Computed values

Calculations on Hf2InC MAX phase (+1.2% uniaxial strain along [1-100]) with SevenNet-0 (machine-learned potential) yield an E(ε) − E(0) of 1.128 meV atom⁻¹ and a longitudinal stress in uniaxial tension (+) or compression (−) of 1.681 GPa.
Calculations on W3MoSe8 [Pmm2] (+1.5% biaxial strain in the (010) plane) with PET-OMAD-S+D3(BJ) (machine-learned potential) yield an E(ε) − E(0) of 6.490 meV atom⁻¹ and a half-trace of the in-plane stress tensor (compression negative) of 3.601 GPa.
Calculations on Ti4CN3 [Cmmm, #65] (-1% biaxial strain in the (001) plane) with GFN1-xTB (tight binding) yield an E(ε) − E(0) of 2.191 meV atom⁻¹ and a half-trace of the in-plane stress tensor (compression negative) of -4.292 GPa.
Calculations on AuTe2I [Pmma, #51] (-0.8% uniaxial strain along [010]) with r²SCAN yield an E(ε) − E(0) of 0.469 meV atom⁻¹ and a longitudinal stress in uniaxial tension (+) or compression (−) of -0.612 GPa.
With PET-OMat-S (machine-learned potential), we obtain for Mo6PtAl [Pm-3] (+3% uniaxial strain along [110], other dimensions held) an E(ε) − E(0) of 13.36 meV atom⁻¹ and a longitudinal stress in uniaxial tension (+) or compression (−) of 8.995 GPa.
Calculations on HfZrGeSiO8 [I-4, #82] (-0.8% uniaxial strain along [001]) with PET-MAD-S 1.6 (machine-learned potential) yield an E(ε) − E(0) of 0.526 meV atom⁻¹ and a longitudinal stress in uniaxial tension (+) or compression (−) of -2.170 GPa.
With rigid-ion Morse (force field), we obtain for TiSiO4 [P-6m2, #187] (+2% uniaxial strain along [1-100]) an E(ε) − E(0) of 2.440 meV atom⁻¹ and a longitudinal stress in uniaxial tension (+) or compression (−) of 1.996 GPa.
Calculations on Eu2STe [P4/mmm, #123] (+2% uniaxial strain along [001]) with MACE-MPA-0 (machine-learned potential) yield an E(ε) − E(0) of 3.470 meV atom⁻¹ and a longitudinal stress in uniaxial tension (+) or compression (−) of 1.753 GPa.